Calculated properties

## Ni3S4 (Fd-3m), (100) surface, ending in half a plane of Ni over Ni2S4
r2SCAN results
average surface energy: 0.64 J/m2
mean tensile surface stress averaged over in-plane directions: 0.9 N/m

## Cr0.143Hf0.857Se2 (P-3m1), randomly substituted solid solution
r2SCAN+rVV10 results
average Hf–Se nearest-neighbor distance: 2.66 Å
average Cr–Se nearest-neighbor distance: 2.57 Å

## HoBi2O4Cl (P4/mmm), (102) slab, terminated by O over O and Bi, from the bulk band edges
r2SCAN results
remark: 4f levels left out
ionization potential: 6.03 eV

## ZrO2 (Pca21), Cu on Zr's site
HSE06 results
remark: further charges may be stable
ε(3−/2−) − E_v: 3.83 eV
E_c − ε(3−/2−): 1.68 eV